First-principles data

* β-Ga2O3, Zr_Ga–O_i pair, charge -1, on the Ga site with 6 O at 1.94 to 2.07 Å, atom: Zr with 7 O at 2.04 to 2.33 Å, part of the defect: HSE06 ΔSCF on r2SCAN geometries (remark: such values missed their lab check, which had only other elements) Zr 3d XPS chemical shift vs. Zr on the Ga site (q = +1) -1.69 eV
* HfZrO4 (space group Pc), La on Hf's site next to interstitial H, polar orthorhombic phase, Hf and Zr in alternate (001) planes, charge 0, atom: Zr with 7 O at 2.03 to 2.32 Å, 3.8 Å from the defect: HSE06 ΔSCF on r2SCAN geometries (remark: such values missed their lab check, which had only other elements) Zr 3d binding energy shift with respect to the pristine bulk -0.17 eV
* monoclinic ZrO2 (space group P21/c), Cl on O's site next to La on Zr's site, charge 0, on the O site with 3 Zr at 2.05 to 2.16 Å, atom: Zr with 6 O at 2.05 to 2.30 Å and 1 Cl at 2.46 Å, 2.5 Å from the defect: PBEsol ΔSCF on r2SCAN geometries (remark: such values missed their lab check, which had only other elements) Zr 3d binding energy shift with respect to the pristine bulk 0.00 eV
* orthorhombic Hf0.5Zr0.5O2(100)/amorphous SiO2 stack, Zr atom (bonded to 6 O at 2.04 to 2.43 Å and 1 Zr at 3.28 Å; 2.0 Å from the defect's centre; 4.2 Å into the orthorhombic Hf0.5Zr0.5O2 from the interface) at an O vacancy (charge -2; 5.9 Å into the orthorhombic Hf0.5Zr0.5O2 from the interface) in a stack: HSE06 ΔSCF (remark: atoms' shifts narrowly missed their lab check; one small model of the interface; the alloy is an ordered stand-in) ΔEB(Zr 3d) relative to the mean defect-free o-Hf0.5Zr0.5O2 line -2.55 eV
* hexagonal La2O3, F_O–Zr_La pair, charge +2, on the O site with 6 La at 2.73 Å, atom: Zr with 5 O at 2.04 to 2.17 Å, part of the defect: r2SCAN ΔSCF (remark: such values missed their lab check, which had only other elements) Zr 3d XPS chemical shift vs. Zr on the La site (q = +1) 0.02 eV, initial-state component of the Zr 3d XPS chemical shift, referenced to zirconium substituting for lanthanum in the +1 charge state -0.07 eV, final-state screening term in ΔEB(Zr 3d) relative to Zr_La(q = +1) 0.09 eV
* ZrO2 on Al2O3 (both amorphous), Zr atom (bonded to 6 O at 2.06 to 2.26 Å; 2.4 Å from the defect's centre; 4.7 Å into the amorphous ZrO2 from the interface) at an O vacancy (charge +2; 5.7 Å into the amorphous ZrO2 from the interface) in a stack: HSE06 ΔSCF (remark: atoms' shifts narrowly missed their lab check; one small model of the interface; includes a wider rearrangement of the stack) Zr 3d core-level shift (CLS) referenced to the same atom in the defect-free cell 0.51 eV
* bixbyite Y2O3, F_O–Zr_Y pair, charge -2, on the Y site with 6 O at 2.25 to 2.33 Å, atom: Zr with 5 O at 2.09 to 2.86 Å, part of the defect: r2SCAN ΔSCF (remark: such values missed their lab check, which had only other elements; the ground state's spin is unsure; less sure, as charge may have moved towards the hole) Zr 3d XPS chemical shift vs. Zr on the Y site (q = +1) -2.95 eV, final-state screening term in ΔEB(Zr 3d) relative to Zr_Y(q = +1) -1.09 eV
* AlN, Ge_Al–Zr_Al pair, charge 0, atom: Zr with 4 N at 2.01 to 2.14 Å, part of the defect: HSE06 ΔSCF on r2SCAN geometries (remark: such values missed their lab check, which had only other elements) Zr 3d XPS chemical shift vs. Zr on the Al site (q = +1) -1.04 eV
* monoclinic HfO2 (space group P21/c), Ba on Hf's site next to Zr on Hf's site, charge -2, atom: Zr with 7 O at 1.93 to 2.28 Å, part of the defect: r2SCAN ΔSCF (remark: such values missed their lab check, which had only other elements) Zr 3d XPS chemical shift vs. Zr on the Hf site (q = 0) -0.64 eV, initial-state component of the Zr 3d XPS chemical shift, referenced to zirconium substituting for hafnium in the 0 charge state -0.63 eV, final-state screening term in ΔEB(Zr 3d) relative to Zr_Hf(q = 0) -0.01 eV
* ZrO2 on SiO2 (both amorphous), Zr atom (bonded to 7 O at 1.96 to 2.46 Å; 2.7 Å from the defect's centre; 0.9 Å into the amorphous ZrO2 from the interface) at an O vacancy (charge +2; 2.8 Å into the amorphous ZrO2 from the interface) in a stack: r2SCAN ΔSCF on HSE06 geometries (remark: atoms' shifts narrowly missed their lab check; one small model of the interface; includes a wider rearrangement of the stack; atoms move off their sites) Zr 3d core-level shift with respect to the mean binding energy in the interior of a-ZrO2 without the defect 0.85 eV